| compound | space group | case | theory | remark | ideal strength under uniaxial strain (first maximum of the true stress) [GPa] | engineering tensile strain at peak stress [%] |
|---|---|---|---|---|---|---|
| gallium(III) oxide (Ga2O3) | C2/m | β-Ga2O3 structure, b < c < a, β = 104°, uniaxial strain perpendicular to (010), in-plane lattice parameters fixed | RPBE | not checked against measurements; in r2SCAN an instability sets in before the peak | 26.6 | 19.6 |